According to r²SCAN+rVV10 + transition-state theory with a kT/h prefactor, an In dangling-bond defect (2 As + 2 O backbonds) at the Al2O3/InAs(001) interface with In termination (1.0 Å into the InAs from interface 1, the upper cation-terminated (001) face of InAs against Al2O3, total charge 0, reaction: In• + HF → In-F + H) (remark: one path at one site in one model; the released atom ends up bonded, not free; an end point may not be fully relaxed; may include a change elsewhere in the stack; a carrier stays in the bands, so the reacting atoms have another charge; not checked against measurements) has a log10 of the reverse-reaction rate per second with zero-point vibrational energy correction, 125 °C of 9.7 and a log10 of the reverse-reaction rate per second with zero-point vibrational energy correction, 400 °C of 11.2.
At the HISS level, C on O's site next to Si on Hf's site in monoclinic HfO2 [P21/c] (on the O site with 4 Hf neighbours at a mean 2.20 Å, net spin 1 μB at charge +1 and 0 μB at charge 0) (remark: it has rearranged away from the named sites; one charge is never the lowest (negative U); such values missed their lab check) shows a vertical emission energy for radiative capture of an electron by the defect in charge state +1 of 1.07 eV and a Franck-Condon photoionization energy for electron release from charge 0 of 3.60 eV.
At the PBEsol ΔSCF on r²SCAN+rVV10 geometries level, a surface Co atom (bonded to 9 Co, and to B of the adsorbate; level with the adsorbate-free surface's top heavy atom) beside the adsorbed product of the step BH3 → BH2* + H* on bare Co(0001) (coverage 1.19 per nm²) (remark: its lab check passed, but had no case like this; the product may have lower forms; about the mean of a spin-split line) shows a ΔEB(Co 2p3/2) relative to the substrate line of -0.11 eV.
According to r²SCAN on HSE06 geometries, a F-for-O substitution complexed with a vacant O site (F_O–Va_O) in rutile GeO2 (charge 0, spin 1/2, about C2v symmetry, nucleus: F with 1 Ge at 1.82 Å, part of the defect, 2.18 Å from the atom with the most spin) (remark: in a test radical the isotropic part was over 25% off the all-electron value) has an a_iso(¹⁹F) of 1.72 MHz and a ¹⁹F dipolar hyperfine coupling T (A∥ = A_iso + 2T) of 56.0 MHz.
According to r²SCAN+rVV10, the band of the in-plane vibration of H bonded to three Mo (mixed with the up-and-down vibration of H bonded to three Mo; 2 modes per cell) at the reacting site after the step Me* → CH2* + H* (earlier: Me is adsorbed alone) on adsorbate-free Mo(110) (cell area 1.1 nm²) (remark: not checked against measurements; the product may have lower forms) has a surface-normal component of the infrared intensity per cell of 0.4 km/mol.
According to r²SCAN on HSE06 geometries, a Li-for-Zn substitution complexed with a Li-for-Zn substitution (Li_Zn–Li_Zn) in monoclinic indium gallium zinc oxide (InGaZnO4) [P2/m, No. 10] (Ga and Zn ordered in rows, charge -1, spin 1/2, about Cs symmetry, nucleus: Ga with 4 O at 1.84 to 1.86 Å, 2.64 Å from the atom with the most spin) (remark: the isotropic part lacks core polarization; in a test radical the isotropic part was over 25% off the all-electron value) has a ⁶⁹Ga isotropic hyperfine coupling of -38.8 MHz and an axial hyperfine coupling constant b of ⁶⁹Ga (with A∥ = a + 2b) of -0.33 MHz.
According to r²SCAN, an O atom (bonded to 1 In and 2 Ga; 3.49 Å from the defect) at an O vacancy (charge 0; the missing O was bonded to 3 Ga; nearest metals Ga at 1.4 Å, Ga at 1.7 Å, Ga at 2.4 Å, Ga at 3.5 Å and In at 3.6 Å) in In-Ga-Zn oxide (amorphous, 1:4:1 metal atomic ratio) (remark: not checked against measurements; a learned potential made the glass; with the core hole its sign may differ) has an initial-state O 1s core-level binding energy shift relative to the O average in the defect-free film of 0.07 eV and an initial-state O 1s core-level binding energy shift relative to the same atom in the defect-free structure of 0.01 eV.
According to transition-state theory with Eckart tunneling on CCSD(T)//ωB97X-D3(BJ) (ωB97X-V for some structures), the reaction MoOF4(g) + SiH2Cl2(g) → MoO(SiHCl2)F3(g) + HF(g) (remark: not checked against measurements; its basis overbinds saddles with such heavy atoms, so the barrier is probably too low) has a log10 of the high-pressure-limit rate constant (cm³ molecule⁻¹ s⁻¹) at 100 °C of -40.9, a log10 of the high-pressure-limit rate constant (cm³ molecule⁻¹ s⁻¹) at 200 °C of -35.3, a log10 of the high-pressure-limit rate constant (cm³ molecule⁻¹ s⁻¹) at 300 °C of -31.6 and a log10 of the high-pressure-limit rate constant (cm³ molecule⁻¹ s⁻¹) at 400 °C of -29.0.